First-principles data

optB88-vdW run on tungsten(IV) sulfide, 2D sheet, uniaxially strained by +1% along a shortest lattice vector finished: E_vac − E_CBM = 4.23 eV
WC run on tetragonal KSn2PCl6 (P4/mmm), in the RbSn2PCl6 lattice finished: DOS within ~0.2 eV of EF = 1.381 states/eV per atom
MACE-MPA-0 (machine-learned potential) run on hexagonal Ta4VN5 (tantalum vanadium nitride) (P-6m2), +1.6% (0001) biaxial strain, out-of-plane dimension fixed finished: strain energy = 13.25 meV/atom, direction-averaged in-plane stress σip (positive for tension) = 12.33 GPa
DFT-PBE run on trigonal ordered In0.5Al0.5N (P3m1), -2% isotropic strain within the (0001) plane finished: computed min. direct gap = 0.827 eV [experiment: In0.5Al0.5N (alloy, wurtzite, P63mc): optical gap 2.56 eV (film, sputtered on sapphire, degenerate n-type 10^20-10^21 cm-3, Burstein-Moss shifted)]
AM05 run on Co3Ni4Cu3 (P3m1) finished: magnetic moment per atom = 0.69 μB/atom
optB88-vdW run on tantalum(IV) selenide, 2D sheet finished: lowest optical-branch frequency at the BZ center (negative for an imaginary mode) = 129.9 1/cm
PET-OMat-S (machine-learned potential) run on cubic palladium monosilicide (Pm-3m) finished: polycrystalline shear modulus in the Voigt-Reuss-Hill approximation = 16.83 GPa, E_VRH = 48.84 GPa, single-crystal elastic constant C11 = 185.8 GPa, single-crystal elastic constant C12 = 156.1 GPa, single-crystal elastic constant C44 = 18.32 GPa, Poisson's ratio (Hill) = 0.451
DFT-PBE run on rhombohedral intermetallic Ti4Mo2AlSn (R-3m) finished: unit cell dimension a = 4.541 Å, unit cell dimension c = 22.31 Å, volumetric mass density = 6.613 g/cm^3, ⟨dNN⟩ = 2.733 Å